Calculated properties

orthorhombic CoNiRu in Pmm2, (010) surface, 8.9 Å thin film; DFT-r2SCAN; total magnetic moment per atom: 1.0 μB/atom
trigonal MnTe2 in P-3m1; rVV10; total magnetic moment per atom: 1.0 μB/atom
KMnCl3 in P21/m; DFT-r2SCAN (remark: not the ground state); total magnetic moment per atom: 1.0 μB/atom
monoclinic GdO2 in C2/m, (010) surface, 7.8 Å thin film; DFT-HSE06; total magnetic moment per atom: 2.3 μB/atom